Calculated properties

Compound  Case  Functional  Bader charge of Ti (ground state) [e]  Bader charge of Ti (with the core hole, counting its charge) [e]
pristine TiN (100) facet  surface Ti atom (bonded to H and 5 N; 0.1 Å below the adsorbate-free surface's top heavy atom) beside intact adsorbed SiH(NMe2)3, adsorbed at a surface density of 0.86 × 10¹⁴ per cm²  r2SCAN on r2SCAN+rVV10 geometries  1.82  1.43